r2SCAN gives SnPt<sub>5</sub>P (P4/mmm, tetragonal) a shear modulus G of 41.5 GPa and a Young's modulus (Y) of 117 GPa.

r2SCAN gives Hf2CN (R-3m) a shear modulus G of 199 GPa and a Young's modulus (Y) of 477 GPa.

r2SCAN+rVV10 predicts that AlGaTe<sub>3</sub> (Cc, monoclinic) has a shear modulus G of 19 GPa and a Young's modulus (Y) of 48 GPa.

r2SCAN gives BiAlB<sub>2</sub>O<sub>6</sub> (R-3, rhombohedral) a shear modulus G of 81 GPa and a Young's modulus (Y) of 210 GPa.

r2SCAN+rVV10 predicts that Hg<sub>3</sub>Te<sub>2</sub>Cl<sub>2</sub> (I2<sub>1</sub>3, cubic) has a shear modulus G of 9 GPa and a Young's modulus (Y) of 24 GPa.

r2SCAN gives RhZr<sub>5</sub> (Cmcm, orthorhombic) a shear modulus G of 38 GPa and a Young's modulus (Y) of 102 GPa.

r2SCAN predicts that In<sub>2</sub>TaTi<sub>3</sub>C<sub>2</sub> (P3m1, trigonal) has a shear modulus G of 109 GPa and a Young's modulus (Y) of 263 GPa.

r2SCAN gives alpha2-GaTi<sub>3</sub> a shear modulus G of 59 GPa and a Young's modulus (Y) of 154 GPa.

r2SCAN predicts that ScLiSi<sub>2</sub>O<sub>6</sub> (C2/c, monoclinic) has a shear modulus G of 66 GPa and a Young's modulus (Y) of 166 GPa.

PBEsol predicts that V6W3Mo (P21/m) has a shear modulus G of 54 GPa and a Young's modulus (Y) of 151 GPa.

r2SCAN+U predicts that V<sub>2</sub>CuO<sub>6</sub> (P-1, triclinic) has a shear modulus G of 30 GPa and a Young's modulus (Y) of 73 GPa.

r2SCAN gives ZnGdGe (P6<sub>3</sub>/mmc, hexagonal) a shear modulus G of 60 GPa and a Young's modulus (Y) of 145 GPa.

r2SCAN gives TiVGaN (P63mc) a shear modulus G of 124 GPa and a Young's modulus (Y) of 298 GPa.

r2SCAN+rVV10 predicts that BeHg<sub>3</sub>S<sub>4</sub> (I-42m, tetragonal) has a shear modulus G of 21 GPa and a Young's modulus (Y) of 57 GPa.

r2SCAN+rVV10 gives AlSi<sub>6</sub>As (R3m, rhombohedral) a shear modulus G of 57 GPa and a Young's modulus (Y) of 141 GPa.

r2SCAN predicts that GaPtEu (Pnma, orthorhombic) has a shear modulus G of 21.7 GPa and a Young's modulus (Y) of 60 GPa.

r2SCAN gives Pt<sub>3</sub>Co<sub>4</sub> (I4/mmm, tetragonal) a shear modulus G of 89 GPa and a Young's modulus (Y) of 237 GPa.

r2SCAN gives ReTaHf (P4/nmm, tetragonal) a shear modulus G of 106 GPa and a Young's modulus (Y) of 268 GPa.

r2SCAN+rVV10 gives AlCu<sub>2</sub>BS<sub>4</sub> (I-4, tetragonal) a shear modulus G of 50 GPa and a Young's modulus (Y) of 129 GPa.

r2SCAN+rVV10 gives TlBi2F7 (P21/c) a shear modulus G of 11 GPa and a Young's modulus (Y) of 30 GPa.

r2SCAN predicts that Sc5Te2 (Cmcm) (no spin) has a shear modulus G of 29.9 GPa and a Young's modulus (Y) of 78.5 GPa.

r2SCAN gives Fe<sub>5</sub>CaAs<sub>3</sub> (P2<sub>1</sub>/m, monoclinic) a shear modulus G of 56 GPa and a Young's modulus (Y) of 142 GPa.

r2SCAN gives BaLiN (Pnma, orthorhombic) a shear modulus G of 11 GPa and a Young's modulus (Y) of 31 GPa.

r2SCAN predicts that YBiB<sub>2</sub>O<sub>6</sub> (R-3, rhombohedral) has a shear modulus G of 53 GPa and a Young's modulus (Y) of 140 GPa.